| Formula | System | Theory | Remark | Result |
|---|---|---|---|---|
| vacuum-separated Hf0.5Zr0.5O2 (011) slab containing 8 cation planes and constructed from the non-centrosymmetric orthorhombic structure (space group Pca2_1) | polar c axis, alternating Hf/Zr planes, 2 × (F⁻ added to the positive face, O → F on the negative face) per 37 Å² surface cell | r²SCAN+rVV10 | the same calculation in HSE06 missed its lab check; it may have no barrier to the lower form; only metastable; the k-mesh can miss a band edge | ionisation energy (from the bulk band edge, polarization's positive face) 6.20 eV; ionisation energy (from the bulk band edge, polarization's negative face) 5.97 eV |
| vacuum-separated HfO2 (011) slab containing 8 cation planes and constructed from the non-centrosymmetric orthorhombic structure (space group Pca2_1) | polar axis ∥ c, 1 (3 O → 2 N)/37 Å² per face | r²SCAN+rVV10 | the same calculation in HSE06 missed its lab check; the k-mesh can miss a band edge | ionisation energy (from the bulk band edge, polarization's positive face) 6.49 eV |